DFT results

* a single Rh adatom on Rh(111) with Sb in a quarter of its top layer: transition-state theory on RPBE with PBEsol's prefactor (remark: not checked against measurements; the added element's arrangement is assumed; only a scale, as the barrier is under 3 kT) Γ_hop per path in the easiest direction at 400 °C 1.2e+11 s⁻¹
* one adsorbed Ge atom on an Cu(111) substrate: transition-state theory on RPBE with r²SCAN+rVV10's prefactor (remark: the same calculation in r2SCAN+rVV10 missed its lab check on barriers; only a scale, as the barrier is under 3 kT) Γ_hop per path in the easiest direction at 25 °C 1.7e+11 s⁻¹, Γ_hop per path in the easiest direction at 100 °C 2.8e+11 s⁻¹, Γ_hop per path in the easiest direction at 250 °C 4.8e+11 s⁻¹, Γ_hop per path in the easiest direction at 400 °C 6.5e+11 s⁻¹